compound & space group & system & theory & remark & result \\
\hline
a-SiCN:H with 39 at.% H (modeled as Si36N22C28H54) & - & reaction Si-C + HCl → Si-Cl + H-C of one molecule with one Si-C bond, one typical site, d(Si–C) = 1.85 Å, ∠Si–C–X = 106°, 110° and 116° to this bond, attacked Si coordination 1 H + 1 N + 2 C, leaving C coordination 1 H + 3 Si & PBE0-D3(BJ) on r2SCAN+rVV10 geometries & barely checked against measurements; the glass is a bond-switching model; probably about 0.2 eV too low, to judge by coupled cluster on molecules; the highest of 2 saddles & transition-state energy (relative to the free gas and the empty glass) 2.04 eV; activation barrier (from the molecule's lowest state beside the bond) 2.28 eV \\
zinc blende AlAs & F-43m & Fe at the Al position, net charge: -1, unpaired electrons: 4, free-carrier scattering omitted & HSE06 (partly with r2SCAN force constants) + T-matrix and Boltzmann transport & the same calculation in r2SCAN missed its lab check on dopants that give free carriers; the defect's scattering is probably a little low; leaves out scattering by the defect's spin or reorientation & threshold defect concentration (lowering the lattice thermal conductivity at 300 K by 10%) 5.2e+18 cm⁻³; threshold defect concentration (lowering the lattice thermal conductivity at 300 K by 50%) 8.3e+19 cm⁻³ \\
InF3(01-12) & - & ligand transfer F* + Hhfac → hfac* + HF, which hands hfac to a top In atom (originally bonded to 6 F), cell area 1.17 nm² & RPBE//r2SCAN+rVV10 & r2SCAN+rVV10 missed its lab check on barriers; the product has a lower form & overall barrier (largest rise from any state to a later one, desorption included) 1.29 eV \\
the reaction SiFI3* → SiFI2* + I* on Ru/Si-terminated CsCl-type RuSi(110) & - & - & rev-vdW-DF2 & this method missed its lab check; the saddle is mainly another motion than the bond's breaking & activation barrier from the adsorbed reactant 0.04 eV; energy of the transition state relative to the gas-phase reactant -1.08 eV \\
SiH3Cl* → SiH3* + Cl* on Si-terminated TiSi(210) (b < c < a) & - & - & optB88-vdW//rev-vdW-DF2 & the same calculation in rev-vdW-DF2 missed its lab check & activation barrier from the adsorbed reactant 0.04 eV; energy of the transition state relative to the gas-phase reactant -1.30 eV \\
OH-terminated amorphous SiO2 (4.1 OH/nm²) & - & reaction O-Si(nPr)Cl2* + H2O → O-Si(nPr)Cl(OH)* + HCl (co-reactant's ligand exchange; following O-H* + Si(nPr)Cl3 → O-Si(nPr)Cl2* + HCl; the grafted Si is bonded to one O of the surface), surface supercell of 1.45 nm² & transition-state theory on HSE06-D3(BJ)//r2SCAN+rVV10 & r2SCAN+rVV10 missed its lab check on barriers; a lower path may exist; one patch of a glass that a learned potential made & log10 of the rate of crossing the barrier in s⁻¹ (from the gas at 1 Torr, per free site, 100 °C) -4.4; log10 of the rate of crossing the barrier in s⁻¹ (from the gas at 1 Torr, per free site, 200 °C) -3.2; log10 of the rate of crossing the barrier in s⁻¹ (from the gas at 1 Torr, per free site, 300 °C) -2.4; log10 of the rate of crossing the barrier in s⁻¹ (from the gas at 1 Torr, per free site, 400 °C) -1.9; log10 of the rate constant of crossing the barrier in s⁻¹ (from the adsorbed state, 100 °C) 0.1; log10 of the rate constant of crossing the barrier in s⁻¹ (from the adsorbed state, 200 °C) 2.5 \\
amorphous InGaZnO_x (In/Ga/Zn molar ratio 4/1/1) & - & O atom (bonded to 4 In at 2.12 to 2.24 Å), melt-quench model no. 3, without defects & r2SCAN meta-GGA & such values missed their lab check; a learned potential made the glass & quadrupole coupling C_Q of ¹⁷O 1.72 MHz; field-gradient asymmetry η 0.84 \\
gas-phase reaction Te(tBu)2 → Te(tBu) + tBu & - & - & a collision-limit estimate on r2SCAN-D4//PBE0-D3(BJ) & not checked against measurements; spin-orbit coupling is treated only roughly & log10 of an upper bound on the high-pressure rate constant in s⁻¹ (200 °C) 2.3; log10 of an upper bound on the high-pressure rate constant in s⁻¹ (300 °C) 5.4; log10 of an upper bound on the high-pressure rate constant in s⁻¹ (400 °C) 7.6 \\
substitutional F on the O site in amorphous In-Zn-O (In:Zn = 5:1) & - & O site, d(O–In) = 2.08, 2.17, 2.28, 2.29 Å in the pristine structure & HISS & a learned potential made the glass; not checked against measurements; one site in one model & reaction energy of filling the O vacancy (negative if favourable) (from ½F2, charge +2 when empty and +1 when filled, Fermi level at the conduction band minimum) -3.77 eV \\
am-InGaZnO4 & - & In atom (bonded to 4 O; to 5 O without the defect; 2.75 Å from the defect) at an O vacancy (charge +2; the missing O was bonded to 2 In, 1 Ga and 1 Zn; nearest metals Zn at 2.5 Å, In at 2.5 Å, Ga at 2.7 Å, In at 2.8 Å and Zn at 3.1 Å) & LAK on r2SCAN geometries & such values missed their lab check, which had only other elements; a learned potential made the glass & quadrupole coupling C_Q of ¹¹⁵In -131 MHz \\
wurtzite Al0.75Sc0.25N with In on 4.17% of the cation sites & - & stress-free, one quasi-random Al34Sc12In2N48 cell, single domain & r2SCAN+rVV10 & not checked against measurements & piezoelectric constant e33 2.12 C/m²; piezoelectric constant e31 -0.70 C/m²; piezoelectric constant e15 -0.29 C/m²; piezoelectric constant e31,f of a clamped film -1.76 C/m² \\
an isolated pair of neutral N and Ta atoms & - & lowest electronic state found, relative to the separate atoms & scalar-relativistic MP2 & not checked against measurements & interaction energy (0.5 Å apart) 758.2 eV; interaction energy (0.6 Å apart) 416.9 eV \\
a-Al2O3 with a surface OH coverage of 7.2 per nm² & - & reaction O-H* + MoCl5 → O-MoCl4* + HCl at a full inhibitor layer of butylsilane (bound by SiH3(nBu) + H* → SiC4H11* + H2; 2.7 per nm²), at a gas pressure of 10 Pa, in a 1.11 nm² simulation cell & transition-state theory on HSE06-D3(BJ)//r2SCAN+rVV10 & not checked against measurements; an unconfirmed saddle; one patch of a glass that a learned potential made; the slab has a lower form; with estimated vibrations & log10 of the rate constant of the reaction from the adsorbed state in s⁻¹ (400 °C) 2.7 \\
CH3Cl adsorbed on the Si-terminated NbSi2(10-12) surface & - & - & optB88-vdW//rev-vdW-DF2 & the same calculation in rev-vdW-DF2 missed its lab check on binding energies & harmonic free energy of adsorption at 10 Pa (200 °C) 0.68 eV; harmonic free energy of adsorption at 10 Pa (300 °C) 0.90 eV; harmonic free energy of adsorption at 10 Pa (400 °C) 1.11 eV \\
an isolated pair of neutral Rb and Ir atoms & - & lowest electronic state found, relative to the separate atoms & scalar-relativistic LDA & not checked against measurements; lacks spin-orbit coupling, which matters here & interaction energy (1.8 Å apart) 1.859 eV; interaction energy (2 Å apart) -0.907 eV; interaction energy (2.2 Å apart) -1.971 eV; interaction energy (2.4 Å apart) -2.417 eV \\
cleavage of the SeH–vinyl bond upon electron attachment to the isolated molecule to give SeH and the C2H3⁻ anion & - & - & PBE0-D3(BJ)//ωB97X-D3(BJ) & not checked against measurements & thermochemical threshold energy at 0 K 2.58 eV \\
short-circuited MoN/wz-Ga0.67Sc0.33N/MoN heterostructure (Mo-terminated electrodes, all layers (0001)-oriented) & - & 8 cation planes thick, ordered alloy with zigzag chains of the rarer cation, NiAs-type MoN strained to fit the film, single domain & r2SCAN+rVV10 & not checked against measurements; an interface reacted & out-of-plane electric field in the film (negative if it opposes the polarization) 0.2 MV/cm \\
clean (110) surface of RuAl & - & surface Ru atom (bonded to 6 Al and 4 Ru, and to N of the adsorbate; 0.2 Å above the adsorbate-free surface's top heavy atom) beside intact adsorbed HNMe2, adsorbate coverage of 1.00 per nm² & r2SCAN ΔSCF on r2SCAN+rVV10 geometries & its lab check passed, but had no case like this; its calibration, in a metal, may not carry over & core-level Ru 3d5/2 binding energy (from the Fermi level, calibrated to one measured line) 278.90 eV \\
otherwise H-terminated GaN(0001) & - & reaction In(CH3)3(g) + NH2* → NH(In(CH3)2)* + CH4(g) (exchange with a surface group; the two bonds swap partners) at a surface Ga atom, 75% H coverage of the top-layer atoms, H bonded to a neighbouring Ga, lateral cell area 1.05 nm² & HSE06-D3(BJ)//r2SCAN+rVV10 & not checked against measurements; a higher saddle may lie on the way; the saddle covers only a later part of the step; the surface rearranged as it relaxed & activation barrier (from an intermediate) 1.87 eV; transition-state energy (relative to the separated reactants) -1.08 eV; reverse barrier (from an intermediate) 0.80 eV; overall barrier (largest rise from any state to a later one, desorption included) 1.98 eV \\
O atom transfer from adsorbed CH3C(CH3)O to the Si-terminated C54-TiSi2(111) surface, leaving CH3CCH3* & - & - & r2SCAN+rVV10//rev-vdW-DF2 & not checked against measurements & reaction energy (each species adsorbed separately) -0.56 eV \\
otherwise H-covered 4H-SiC(0001) with bilayer steps & - & reaction H(g) + F* → HF(g) (abstraction by a radical) at a surface C atom at a step's edge, a neighbouring C bears H, 2.62 nm² cell & transition-state theory on RPBE//r2SCAN+rVV10 & r2SCAN+rVV10 missed its lab check on barriers; a barrierless path may exist & log10 of the rate of crossing the barrier in s⁻¹ (from the gas at 1 Torr, per free site, 1100 °C) 3.5; log10 of the rate of crossing the barrier in s⁻¹ (from the gas at 1 Torr, per free site, 1350 °C) 3.9; log10 of the rate of crossing the barrier in s⁻¹ (from the gas at 1 Torr, per free site, 1600 °C) 4.1 \\
an isolated pair of neutral O and Fe atoms & - & lowest electronic state found, classical scattering by the repulsive part of the potential, by centre-of-mass energy & scalar-relativistic r2SCAN & not checked against measurements & momentum-transfer cross section (at 100 eV) 1.94 Å²; momentum-transfer cross section (at 300 eV) 1.15 Å²; momentum-transfer cross section (at 1000 eV) 0.585 Å²; momentum-transfer cross section (at 3000 eV) 0.252 Å² \\
gas-phase ion-pair formation e⁻ + Nb(OEt) → Nb⁺ + OEt⁻ + e⁻ & - & - & B2GP-PLYP-D3(BJ)//ωB97X-D3(BJ) & not checked against measurements; an atom's spin-orbit lowering may be too small & thermochemical threshold energy at 0 K 9.38 eV \\
a Ga dangling bond (backed by two As and one O) near the interface of Al2O3 on Ga-terminated GaAs(001) & - & 0.8 Å into the GaAs from interface 1, the upper cation-terminated (001) face of GaAs against Al2O3, total charge 0, reaction: Ga• + HF → Ga-F + H & RPBE & one path at one site in one model; the released atom ends up bonded, not free; the start is hardly a minimum; not checked against measurements & forward barrier 0.00 eV \\